Computed values

## TiC (Fm-3m), dissolved Cu, rich limits set by the pure elements or spontaneous vacancies, ignoring other compounds
PBEsol on r2SCAN geometries results
remark: the same calculation in r2SCAN missed its lab check
Q (V_C mechanism, equilibrium, Ti-rich, from the most stable site): 2.55 eV
activation energy for C-vacancy-mediated diffusion at equilibrium under C-rich conditions, referenced to the most stable site: 3.21 eV